Simulation summary

With r2SCAN, we obtain for LaRu2Ge2B (P4/mmm, #123) an unscreened Drude plasma energy of 4.05 eV, a lowest of the three principal unscreened plasma energies of 3.57 eV, a first (lowest) plasmon energy of 15.56 eV, a solar energy absorption of an opaque layer of 50 %, a light transmittance τ_v of a 10 nm layer of 35 % and a spectral width of the hyperbolic regime of 0.00 eV. Calculations on Zr2CuSb (P21/m, #11) with r2SCAN yield an unscreened Drude plasma energy of 3.40 eV, a lowest of the three principal unscreened plasma energies of 2.44 eV, a first (lowest) plasmon energy of 16.07 eV, a solar energy absorption of an opaque layer of 52 %, a light transmittance τ_v of a 10 nm layer of 29 % and a spectral width of the hyperbolic regime of 0.00 eV. Calculations on Pd2Ge (Pnma) with r2SCAN yield an unscreened Drude plasma energy of 4.53 eV, a lowest of the three principal unscreened plasma energies of 3.85 eV, a first (lowest) plasmon energy of 16.20 eV, a solar energy absorption of an opaque layer of 43 %, a light transmittance τ_v of a 10 nm layer of 22 % and a spectral width of the hyperbolic regime of 0.00 eV. With r2SCAN, we obtain for MgZrAg2 (Fm-3m) an unscreened Drude plasma energy of 4.18 eV, a first (lowest) plasmon energy of 11.98 eV, a LSPR quality factor −ε′/ε″ (λ = 633 nm) of 0.13, a solar energy absorption of an opaque layer of 44 %, a light transmittance τ_v of a 10 nm layer of 35 % and an avg. Im ε_inter for λ from 800 to 2500 nm of 32.